First-principles data

## CoMnGe₄ (I4/m), neutral Mn vacancy (V_Mn), Mn-rich conditions
DFT (r2SCAN) results
E_f: 0.44 eV

## ZnLuKSe₃ (Cmcm)
an estimate of Ce³⁺'s light (r2SCAN+U ΔSCF and a learned potential's force constants) results
estimated Stokes shift of the Ce³⁺ emission: 0.11 eV
estimated bandwidth of each component of the Ce³⁺ emission doublet at 300 K: 126 meV

## GeNb2O6 (C2/c), Zr on Nb's site
the study of a defect (r2SCAN, along one configuration coordinate) results
Huang-Rhys factor of the defect: 13.1
width of the acceptor-related luminescence band at room temperature: 0.59 eV

## GaZn₃AgS₅ (P1)
DFT (r2SCAN) results
atomic volume: 20.4 Å³/atom

## ZrHg₃Mg₈S₁₂ (P1)
DFT (r2SCAN) results
atomic volume: 24.1 Å³/atom

## Mg₂GeSiN₄ (Pc)
hybrid DFT (HSE06) results
min[E_CB2(k) − E_CB1(k)] for k near the CBM (HSE06, up to 5 eV): 1.75 eV

## CdAg₂SiTe₂Se₂ (C2)
r2SCAN+rVV10 results
D_calc: 5.73 g/cm3
energy above the lowest-energy combination of other phases: 60 meV/atom
E_coh per atom: 3.15 eV per atom

## P2Te2O9 (Cc), (010) surface
DFT (r2SCAN) results
remark: a learned potential puts a cut that couldn't be used 0.10 J/m² lower
electron affinity at the semilocal level: 4.19 eV
semi-local DFT ionization potential (IP): 8.38 eV